Simulation summary

r2SCAN+rVV10 with HSE06 band edges run on cubic ZnSe(110) contacted by monoclinic NbSe₃(001) (remark: this method failed a lab check: a barrier's change between two metals on one substrate) finished: Schottky barrier height for electrons = 1.38 eV, Schottky barrier height for holes = 0.960 eV
r2SCAN+rVV10 with HSE06 band edges run on I4mm Pb2ZrTiO6(100) [perovskite (110)] on R-3m NaTmS2(10-14), fit 2 (remark: 4f levels left out) finished: VBM of the film relative to the substrate = -0.526 eV
r2SCAN+rVV10 with HSE06 band edges run on cubic LiCl(100) on cubic BaZrO₃(100) finished: VBM of the film relative to the substrate = -0.285 eV, CBM of the film relative to the substrate = 2.93 eV
r2SCAN+rVV10 run on trigonal CaCd₂P₂(0001)/cubic InP(111)A stack, fit 2 finished: work of separation = 1.11 J m-2, shortest distance across the interface = 2.51 angstrom, interface dipole barrier = -0.786 eV
r2SCAN+rVV10 run on orthorhombic ZnSiN₂(010)/orthorhombic Si₂N₂O(110) stack finished: work of separation = 4.13 J m-2, shortest distance across the interface = 1.70 angstrom, interface dipole barrier = 0.115 eV
r2SCAN+rVV10 run on orthorhombic RuP₂(010)/rhombohedral AlF₃(10-11) stack finished: work of separation = 0.847 J m-2, shortest distance across the interface = 2.21 angstrom, interface dipole barrier = -2.15 eV
r2SCAN+rVV10 run on fcc Au(111)/orthorhombic CsS(011) stack finished: shortest distance across the interface = 3.48 angstrom, interface dipole barrier = 2.31 eV
r2SCAN+rVV10 run on rhombohedral MgPdF₆(01-12)/tetragonal CuInSe₂(101) stack finished: work of separation = 0.541 J m-2, shortest distance across the interface = 1.92 angstrom, interface dipole barrier = 2.33 eV
r2SCAN+rVV10 with HSE06 band edges run on BeO(11−20) (wurtzite structure)–Rh(001) interface finished: Schottky barrier height for electrons = 5.48 eV
r2SCAN with HSE06 band edges run on Bi–Ga₂AsSb(110) interface (remark: this method failed a lab check: a barrier's change between two contacts on one III–V crystal; this method failed a lab check: a barrier's change between two nitrides or other such compounds on Si or Ge) finished: Schottky barrier height for electrons = 0.303 eV, Schottky barrier height for holes = 0.109 eV
r2SCAN+rVV10 run on W-terminated WC(0001) (tungsten carbide structure)–Zn(0001) interface finished: work of separation = 2.95 J m-2, effective work of adhesion min(W_sep, 2γ_metal) = 1.15 J m-2, angle of contact = 0 °, film–substrate separation = 2.26 angstrom
DFT (r2SCAN) run on tetragonal FeYSi (space group No. 129) finished: magnetization M = 0.87 μB/atom
r2SCAN+rVV10 with HSE06 band edges run on zircon-type CaCrO₄(100) on tetragonal SnO₂(100) finished: VBM of the film relative to the substrate = -0.286 eV, CBM of the film relative to the substrate = 0.420 eV
r2SCAN+rVV10 with HSE06 band edges run on hexagonal PrBr₃(10-10) contacted by bcc Na(110) (remark: this method failed a lab check: a barrier's change between two metals on one substrate; 4f levels left out) finished: Schottky barrier height for electrons = 0.252 eV, Schottky barrier height for holes = 4.06 eV
r2SCAN+rVV10 run on Pnma Sb2Se3(100) on Fd-3m Ge(100), fit 2 finished: work of separation = 0.771 J m-2, shortest distance across the interface = 2.50 angstrom, interface dipole barrier = -0.339 eV
r2SCAN+rVV10 run on fcc Pt(111)/orthorhombic MgSiN₂(100) stack (remark: this method failed a lab check: work of separation) finished: work of separation = 2.35 J m-2
DFT (r2SCAN) run on LiCu2Sn (space group P63/mmc) finished: modulus of rigidity = 50 GPa, Young modulus = 125 GPa
r2SCAN+rVV10 run on monoclinic BaTi₂O₅(10-1)/orthorhombic BaTiO₃(010) stack finished: work of separation = 2.04 J m-2, shortest distance across the interface = 1.87 angstrom, interface dipole barrier = 0.241 eV
HSE06+SOC run on ZnS₀.₁₈₇₅Se₀.₅Te₀.₃₁₂₅/ZnSe heterostructure, pseudomorphic on ZnSe(001) finished: CBM of the second layer relative to the first layer = -0.0724 eV, VBM of the first layer relative to the second layer = 0.442 eV, computed band gap Eg of the first layer = 1.95 eV, computed band gap Eg of the second layer = 2.32 eV
DFT (r2SCAN) run on tetragonal PbBaF₄ (space group No. 123), (102) surface finished: surface energy σ = 0.35 J m-2
r2SCAN+rVV10 with HSE06 band edges run on Cmce LaOS(111) on P4/nmm LaOF(101), fit 3 finished: VBM of the film relative to the substrate = 2.23 eV, CBM of the film relative to the substrate = -1.65 eV
r2SCAN+rVV10 run on bilayer InOBr finished: work of separation = 0.221 J m-2, interlayer shear force constant per unit area = 14.8 GPa/nm, vertical separation Δz from the lower layer's top atom to the upper layer's bottom atom = 2.78 angstrom
r2SCAN+rVV10 with HSE06 band edges run on cubic K₂O(111) contacted by cubic TaC(100) (remark: this method failed a lab check: a barrier's change between two metals on one substrate) finished: Schottky barrier height for electrons = 2.51 eV, Schottky barrier height for holes = 0.706 eV
r2SCAN+rVV10 with HSE06 band edges run on Im-3m Mo(111) on Cmc21 Ca3Ti2O7(100) (remark: this method failed a lab check: a barrier's change between two metals on one substrate) finished: Schottky barrier height for electrons = 0.271 eV, Schottky barrier height for holes = 3.76 eV
r2SCAN+rVV10 with HSE06 band edges run on ZrS2 on InSe finished: CBM of the top layer relative to the bottom layer = -0.884 eV
r2SCAN+rVV10 run on orthorhombic Pb₂OClF(001)/tetragonal GeO₂(110) stack finished: work of separation = 0.919 J m-2, shortest distance across the interface = 1.89 angstrom, interface dipole barrier = -1.31 eV
r2SCAN+rVV10 with HSE06 band edges run on bilayer with ZrS₂ on top of MoSeS finished: CBM of the top layer relative to the bottom layer = -0.634 eV
r2SCAN+rVV10 with HSE06 band edges run on orthorhombic ZnGeN₂(100) on hexagonal ZnO(10-10) finished: VBM of the film relative to the substrate = 0.825 eV, CBM of the film relative to the substrate = 1.57 eV
r2SCAN+rVV10 run on rhombohedral Bi₂Te₃(0001)/InSe(0001) [P6₃/mmc] stack finished: work of separation = 0.203 J m-2, shortest distance across the interface = 3.61 angstrom, interface dipole barrier = -0.0138 eV
r2SCAN+rVV10 run on Ir(111) on Si-ended La2SiO5(010) (X1 oxyorthosilicate structure) finished: film–substrate separation = 2.08 angstrom
r2SCAN+rVV10 run on antifluorite Na₂Te(111)/rhombohedral LaAlO₃(0001) stack finished: work of separation = 0.683 J m-2, shortest distance across the interface = 2.20 angstrom, interface dipole barrier = 0.369 eV
r2SCAN+rVV10 run on α-Ga(001)/fluorite CaF₂(111) stack (remark: this method failed a lab check: work of separation) finished: work of separation = 0.314 J m-2